Task: estimate the DD-PBE0 on r2SCAN geometries result for an added Na atom in organosilicate glass (SiCOH), methyl-to-silicon ratio 2:3 (q = +1, E<sub>F</sub> = E<sub>g</sub>/2 above the VBM, average of the lowest-energy sites of all cells) (remark: not checked against measurements; the glass is a bond-switching model).
Answer: E<sub>sol</sub> (ref. free Na atom) -2.92 eV

Task: estimate the HSE06 hybrid DFT result for a hydrogen–aluminum defect pair (H<sub>i</sub>–Al<sub>Hf</sub>) in HfZrO<sub>4</sub> (No. 7) (ordered phase of the alloy, minimum-energy defect configuration at each q) (remark: not checked against measurements).
Answer: change in defect formation energy at -1.5% volumetric strain under hydrostatic deformation, charge state -2, Fermi level at the VBM 18 meV, change in defect formation energy at +1.5% volumetric strain under hydrostatic deformation, charge state -2, Fermi level at the VBM -35 meV, change in defect formation energy at -2% biaxial strain in the (001) plane for charge state -2, with the Fermi level at the VBM -199 meV, change in defect formation energy at +2% biaxial strain in the (001) plane for charge state -2, with the Fermi level at the VBM -58 meV, formation energy change ΔE<sub>form</sub> at the VBM for defect charge -2 (uniaxial stress ∥ [100], -1% strain) -26 meV and formation energy change ΔE<sub>form</sub> at the VBM for defect charge -2 (uniaxial stress ∥ [100], +1% strain) -9 meV

Q: What does transition-state theory on PBE0-D3(BJ) give for the gas-phase reaction Si(OtBu)4 → Si(OH)(OtBu)3 + Me2C=CH2 (remark: not checked against measurements)?
A: The log10 of the high-pressure-limit rate constant in s⁻¹ at 200 °C is -10.6, the log10 of the high-pressure-limit rate constant in s⁻¹ at 300 °C is -6.2 and the log10 of the high-pressure-limit rate constant in s⁻¹ at 400 °C is -3.1.

Q: What does r2SCAN+rVV10 give for the reaction Ge2H6 → GeH2(GeH3)* + H* on dimerized (100) face of Si<sub>0.5</sub>Ge<sub>0.5</sub> (2×1 reconstruction, every dimer atom singly Cl-terminated) (surface cell area 1.22 nm²) (remark: this method missed its lab check on barriers; a lower, reacted state exists; one random arrangement of the alloy)?
A: The reaction barrier from the adsorbed state is 1.67 eV.

Task: estimate the LAK ΔSCF on r2SCAN geometries result for an In atom (with a share of the trapped electrons; neighbours O at 2.07, 2.13 and 2.21 Å; nearest metal In at 2.84 Å; 1.78 Å from the defect) at an O vacancy holding one H (charge -1; as H on metal; the missing O was bonded to 2 In and 1 Zn; nearest metals In at 1.6 Å, In at 1.8 Å, Zn at 2.2 Å, Zn at 2.6 Å and In at 3.4 Å) in reduced-density amorphous InGaZnO<sub>4</sub> (ρ = 5.24 g cm⁻³) (remark: not checked against measurements; a learned potential made the glass; metals trap two of the electrons, and in HSE06 such forms are almost never as stable as charge +1; without the cell's charged background, about 0.2 eV higher per unit of positive charge).
Answer: In 3d binding energy relative to the average for indium in the defect-free film -0.15 eV

Task: estimate the RPBE//PBE0-D3(BJ) result for the gas-phase reaction Al(N(CH3)2)2(EtCp) → Al(N(CH3)2)(EtCp) + N(CH3)2 (remark: not checked against measurements).
Answer: molar enthalpy of reaction at 298 K 261.8 kJ/mol

Task: estimate the HSE06 hybrid DFT result for an extra N atom at an interstitial site in a stack of amorphous HfO<sub>2</sub> between Ti<sub>3</sub>AlC(001) electrodes (7.2×10¹³ defects/cm² in the electrode's outermost atomic layer at interface 1) (remark: one site in one model; run without spin).
Answer: Bader charge of the N atom -2.17 e

Q: What does PBEsol + Boltzmann transport give for Al-terminated D022 Al3Ti(001) with a flat, clean surface (primitive surface cell) (remark: the same calculation in r2SCAN missed its lab check on pure metals)?
A: The diffuse scattering fraction 1 - p (0 for specular scattering) is 0.249, the surface-scattering contribution to the resistivity–thickness product per surface, thick-film limit is 6.07 μΩ cm nm, the diffuse scattering fraction 1 - p before relaxation (0 for specular scattering) is 0.248 and the thickness-normalized surface resistivity contribution, Δρ·t per surface, thick film, hypothetical perfectly diffuse surface is 24.36 μΩ cm nm.

Q: What does HSE06 hybrid DFT give for a hafnium-for-zirconium substitution (Hf<sub>Zr</sub>) in zircon (ZrSiO<sub>4</sub>) (remark: this charge state isn't settled)?
A: The nearest-neighbor Hf-O distance (charge state 0) is 2.13 Å and the Hf off-site displacement, q = 0 is 0.00 Å.

Task: estimate the r2SCAN meta-GGA result for Li on Al's site in wurtzite AlN (P63mc) (charge -2, atom: Al with 4 N at 1.81 to 1.91 Å, 3.1 Å from the defect).
Answer: net Bader charge on Al in the ground state 2.40 e and change in Al Bader charge relative to the perfect crystal 0.00 e

Q: What does ωB97M-V//ωB97X-D3(BJ) give for CH⁺ formation from gaseous CH<sub>2</sub>⁺ by neutral loss of H (remark: not checked against measurements)?
A: The reaction energy for dissociation at 0 K is 4.68 eV.

Q: What does r2SCAN with a full core hole give for an O atom (neighbours Ga at 1.93 Å (which has 5 O), In at 2.09 Å (5 O), In at 2.13 Å (4 O), In at 2.50 Å (7 O)) in amorphous In-Ga-Zn oxide (In:Ga:Zn = 10:1:1) (defect-free, quenched sample 3, 1 eV broadening, energy scale calibrated to ZnO's measured peak) (remark: not checked against measurements; a learned potential made the glass)?
A: The O K-edge XAS peak cross-section (1st of 2 peaks) is 1.28 Mb and the O K-edge XAS peak cross-section (peak 2 of 2) is 0.58 Mb.